DFT results

Crystal & Space group & Method & Result & measured \\
\hline
ZrTaO4 & P21/c & DFT-r2SCAN & absolute value of eQV_zz/h at the tantalum nucleus 602 MHz; position of the highest-frequency peak in the tantalum NQR spectrum 115 MHz & - \\
tetragonal Sn4Rh3NiLa2 & P-4m2, no. 115 & DFT-r2SCAN & ρλ product along the least favorable axis 39.1 ×10⁻¹⁶ Ω m² & - \\
tetragonal InTi2HfB & P4/mmm, no. 123 & DFT-r2SCAN & ħω_p (intraband, unscreened) 1.53 eV; position of the lowest plasmon resonance 16.31 eV; solar absorptance at zero transmittance 51 %; luminous transmittance T_lum for a 10 nm thin film 17 %; mean ε2 over 800–2500 nm (interband only, no Drude term) 16 & - \\
tetragonal Ir9Ti2Sc & P4/mmm, no. 123 & DFT-r2SCAN & ΔE_f -0.74 eV atom⁻¹ & - \\
MgZrNi & Cmcm & DFT-r2SCAN & ΔE_f -0.30 eV atom⁻¹ & - \\
KNaHfCl6 & P-31c & DFT-HSE06 & calculated minimum direct energy gap 5.77 eV; calculated SOC-corrected band gap 5.71 eV; calculated minimum direct band gap with spin-orbit coupling 5.72 eV & - \\
inverse perovskite InLu3N & - & DFT-r2SCAN & avg. Bader charge (Lu) 1.42 e; avg. Bader charge (In) -2.21 e; avg. Bader charge (N) -2.06 e & - \\
cubic GaLa3I3 & I4132, no. 214 & r²SCAN+rVV10 & density of states at the Fermi level 0.45 per eV per atom & - \\
RuRhAl2 & P4/mmm & DFT-r2SCAN & ΔE_f -0.98 eV atom⁻¹ & - \\
tetragonal PdCo4Hf5 & P4/mmm, no. 123 & DFT-r2SCAN & Hf 5d orbital occupancy per atom 3.1; Hf 5d-band center vs. E_F (occupied states) -2.66 eV; Co 3d orbital occupancy per atom 7.7; Co 3d-band center vs. E_F (occupied states) -2.58 eV; Pd 4d orbital occupancy per atom 9.2; Pd 4d-band center vs. E_F (occupied states) -4.03 eV & - \\
α-quartz SiO2 & P3221, no. 154 & DFT-r2SCAN & electron mass m* in the basal (ab) plane 0.51 m0; electron effective mass along c 0.50 m0 & SiO2 (amorphous): electron mass = 0.5 m_e (film, tunnelling effective mass, thermally grown thin oxide, Fowler-Nordheim tunnelling) \\
AgZnScF6 & P-31c & DFT-r2SCAN & main component V_zz of the EFG tensor at Sc 1.98 ×10²¹ V/m²; Sc quadrupolar asymmetry parameter η_Q 0.00; absolute value of eQV_zz/h at the scandium nucleus 10.6 MHz; position of the highest-frequency peak in the scandium NQR spectrum 2.26 MHz; main component V_zz of the EFG tensor at F -4.63 ×10²¹ V/m²; F quadrupolar asymmetry parameter η_Q 0.61 & - \\
orthorhombic CuP2Se & Pbca, no. 61 & r²SCAN+rVV10 & modulus of rigidity (G) 27.6 GPa; Young's modulus E 69.6 GPa; Poisson's ratio 0.26; ρ_calc 4.49 g/cm³; bulk modulus of elasticity 43.3 GPa; A_U 2.2 & - \\
trigonal MgSbAsO6 & P-31c, no. 163 & DFT-r2SCAN & As–O nearest-neighbor distance 1.84 Å; Sb–O nearest-neighbor distance 1.98 Å; Mg–O nearest-neighbor distance 2.16 Å & - \\
orthorhombic ScTl2Cl5 & Cmcm, no. 63 & r²SCAN+rVV10 & calculated band-gap energy 3.20 eV & - \\
tetragonal Pd5HfGe & P4/mmm, no. 123 & DFT-r2SCAN & small-sphere absorption in water over the 400–700 nm range 11 μm²/μm³; small-sphere absorption in water over the 700–1350 nm range 2.5 μm²/μm³ & - \\